According to PBEsol+D3(BJ), Br_Se (site 3 of 4) in a sheet of Sb3GaSe4Te2 (sublattice concentration 1/8) (remark: doubtful) has a work function Φ of 4.51 eV.
At the PBE level, Na2ZnGeO4 [C2/m, no. 12] shows an electron effective mass m* of 0.31 mₑ.
According to r2SCAN+D3(BJ), neutral S_Te in PtSTe [P-3m1, no. 164] (simulation box of 24 atoms) has a density of states N(E) averaged over approximately E_F ± 0.4 eV of 0.337 states/eV per atom.
According to PBE+D3(BJ), a 2D sheet of ordered W0.5Mo0.5Te2 [Pmn2_1, no. 31] (1-layer) has a cleavage energy of 0.57 J m⁻².
At the r2SCAN level, an ordered Sc0.6In0.4N(100) slab [C2/m, no. 12] (9.2 Å thin film) shows a calculated band gap of 0.00 eV.
According to PW91, CoAl4 [R-3m, no. 166] has a net magnetization of 0.11 μB per atom.
At the LDA level, a neutral N vacancy (site 5 of 8) in Al3V3N8 [Pm] (28-atom cell) (remark: doubtful: the moment doesn't fit the electron count, so bands are partly filled on this k-mesh) shows a net spin magnetization integrated over the cell of 0.818 Bohr magnetons and a maximum site-projected spin moment of 0.473 Bohr magnetons.
According to PBEsol, Al_Ge in ordered Ge1.5Si1.5N4 [P-6, no. 174] (sublattice concentration 1/6) has a cell parameter a of 7.850 Å, a unit-cell edge length c of 2.991 Å, a ⟨d_NN⟩ (dopant site, 4-fold coordination) of 1.843 Å and a relative change in volume per atom of 0.346 %.
At the PBE level, a chalcopyrite CGSe(110) slab (7.8 Å thin film) (remark: doubtful: it includes the strain energy of another functional's geometry) shows an E_surf of 0.29 J m⁻².
At the PBEsol level, neutral Vac_Si (site 1 of 2) in ordered Ge0.25Si0.75O2 [P2/m, no. 10] (simulation box of 48 atoms) shows an avg. 1NN radial relaxation around the defect (+ outward, − inward) of 0.125 Å and a largest host-atom relaxation distance of 0.185 Å.
According to PBEsol, a Cu2NI(100) slab [C2, no. 5] (7.0 Å thin film) has a mean nearest-neighbour distance of 1.966 Å, a film thickness (nucleus to nucleus) of 6.379 Å and a shortest interatomic distance d_min of 1.775 Å.
At the PBEsol level, Cu_Zn in ordered Mg0.5Zn0.5O [P4/mmm, no. 123] (1-in-8 doping, with -1.5% equibiaxial strain parallel to (001)) shows a substitution energy of 1.99 eV.